Calculated properties

compound; space group; system; method; remark; result
Zn2SSe; P3m1; -4.5% isotropic strain within the (0001) plane; DFT-PBE; -; lowest Γ-point phonon frequency excluding acoustic modes (imaginary reported as negative) 60.15 cm^-1
Ta2LiNaO6; R3; -; DFT-PBEsol; doubtful; reciprocal of the direction-averaged inverse hole effective mass 2.164 m0